Computed values

4H-SiC, defect pair of a germanium substitutional on silicon and a carbon vacancy defect, on the hexagonal site of Si and the quasi-cubic site of C, net spin 1 μB at charge +1 and 0 μB at charge 0 by HISS (remark: a lower electronic state was found; such values missed their lab check) → energy released on relaxing charge state +1 from the equilibrium geometry of charge state 0 to its own 0.77 eV, S<sub>HR</sub> in charge state +1, from the geometry of charge state 0 20, effective harmonic phonon energy of the q = +1 potential energy curve in the +1/0 configuration coordinate diagram 36 meV, energy released on relaxing charge state 0 from the equilibrium geometry of charge state +1 to its own 0.71 eV, S<sub>HR</sub> in charge state 0, from the geometry of charge state +1 17, effective harmonic phonon energy of the q = 0 potential energy curve in the +1/0 configuration coordinate diagram 38 meV